InS, Ga dopant on an In site (Ga_In) in a sheet, 1 of 18 replaced / DFT-r2SCAN / substitution energy: -0.03 eV
Mn3N (space group P-6m2), (11-20) slab, 7.7 Å thick film / PBEsol+DMFT / largest lasting magnetic moment of any d shell in the paramagnetic regime: 3.862 μ_B / maximum instantaneous local moment of a d shell: 3.951 μ_B
Cd2ZnBe3Se3Te3 (space group P31m), (10-10) slab, 12.2 Å thick film / DFT-PBEsol / E_vac − E_VBM: 5.43 eV
Al3PAs2 (space group I-4m2), (100) surface, 6.0 Å film / DFT-HSE06 / E_vac − E_VBM: 5.88 eV